compound, space group, case, method, remark, result
S, C2/c, +1.5% shear deformation between [010] and [001], rev-vdW-DF2, -, directional harmonic mean hole mass ⟨1/mh*⟩⁻¹ 0.395 m₀; E_strain 0.217 meV atom⁻¹; shear stress component 0.189 GPa
NiPtO4, P-3m1, "ε_[0001] = -2%, uniaxial", rVV10, doubtful: the gap is so narrow that the bands may be inverted, directional harmonic mean hole mass ⟨1/mh*⟩⁻¹ 2.209 m₀